{"formula": "dissociation of adsorbed HCOOH into adsorbed HCO and adsorbed OH on Ru(0001) bearing 0.6 p-cymene molecules per nm²", "case": "1.59 nm² cell, cymene: p-cymene", "xc": "harmonic transition-state theory on optB88-vdW//rev-vdW-DF2", "remark": "the same calculation in rev-vdW-DF2 missed its lab check on clean surfaces' barriers; an adsorbed state may be short-lived", "log10 of the reverse rate coefficient in s⁻¹ per surface site at 300 °C, for unit coverages of the reacting species": 5.8}
{"formula": "cleavage of adsorbed SiH4 to adsorbed SiH3 plus adsorbed H on Ni/Si-terminated NiSi(111) precovered to 1.9 dmap per nm²", "case": "1.54 nm² cell, dmap: 1-dimethylamino-2-propoxide", "xc": "harmonic transition-state theory on r2SCAN+rVV10//rev-vdW-DF2", "remark": "the same calculation in rev-vdW-DF2 missed its lab check on clean surfaces' barriers; the layer rearranges into a lower form than its reference; the layer has a lower arrangement that the search missed", "log10 of the reverse rate coefficient in s⁻¹ per surface site at 300 °C, for unit coverages of the reacting species": -2.7}
{"formula": "surface step H2* + Cl* → HCl* + H* on the mixed Co/Si-terminated CoSi(100) surface carrying 8.5 preadsorbed Cl per nm²", "case": "1.17 nm² surface supercell", "xc": "harmonic transition-state theory on rev-vdW-DF2", "remark": "this method missed its lab check on clean surfaces' barriers; the surface itself rearranges; the barrier may be too high, as the path starts above the reactants' lowest state", "log10 of the reverse rate coefficient in s⁻¹ per surface site at 300 °C, for unit coverages of the reacting species": 0.0}
{"formula": "reaction Ni(CH2CHCH2)(Cp)* → Ni(cyclo[CCHCHCHCH])(CH2CHCH2)* + H* on Al/Ni-terminated NiAl(110)", "xc": "harmonic transition-state theory on RPBE//rev-vdW-DF2", "remark": "an adsorbate's ring lies on the surface, and has nearly left its metal", "log10 of the reverse rate coefficient in s⁻¹ per surface site at 300 °C, for unit coverages of the reacting species": 2.7}
{"formula": "the reaction BH2OC(CH3)(CHC(CH3)(O))* → BHOC(CH3)(CHC(CH3)(O))* + H* on Ir(100)", "xc": "harmonic transition-state theory on optB88-vdW//rev-vdW-DF2", "remark": "the same calculation in rev-vdW-DF2 missed its lab check on barriers; no saddle was found on the path", "log10 of the reverse rate coefficient in s⁻¹ per surface site at 300 °C, for unit coverages of the reacting species": 7.7, "log10 of the reactive uptake coefficient per gas-surface collision at T = 300 °C": 0.0}
{"formula": "the reaction H2O2* → 2 OH* on Mo(110) precovered with 2.3 (Cp) per nm²", "case": "1.75 nm² cell", "xc": "harmonic transition-state theory on rev-vdW-DF2", "remark": "this method missed its lab check on clean surfaces' barriers; no saddle, as the path falls straight to the products; may be too fast, as any rise to the separated fragments isn't counted; a reactant or product has no intact minimum", "log10 of the reverse rate coefficient in s⁻¹ per surface site at 300 °C, for unit coverages of the reacting species": -30.5}
{"formula": "SiI2CH2CHCH2(a) → SiICH2CHCH2(a) + I(a) on CoSi2(110)-Co/Si", "xc": "harmonic transition-state theory on RPBE//rev-vdW-DF2", "remark": "the surface itself rearranges", "log10 of the reverse rate coefficient in s⁻¹ per surface site at 300 °C, for unit coverages of the reacting species": 10.3}
{"formula": "dissociation of adsorbed HCOOH into adsorbed HCOO and H on Cl-precovered Rh(211) (5.6 Cl atoms per nm²)", "case": "1.07 nm² surface supercell", "xc": "harmonic transition-state theory on RPBE//rev-vdW-DF2", "log10 of the reverse rate coefficient in s⁻¹ per surface site at 300 °C, for unit coverages of the reacting species": 9.4}